First-principles data

[r2SCAN] Fe6RhIr (P4/mmm, no. 123): field gradient Vzz (Rh) = 0.14 ×10²¹ V/m², field gradient's asymmetry (Rh) = 0.00
[r²SCAN+U] FeIn(AsO4)2 (I-4m2, no. 119): electron density of states mass = 12 m_e, effective density of conduction states at 300 K = 1e+21 per cm³, distance to the next conduction band of its spin = 0.00 eV, hole mass = 3.6 m_e, hole density of states mass = 4.7 m_e, effective density of valence states at 300 K = 2.5e+20 per cm³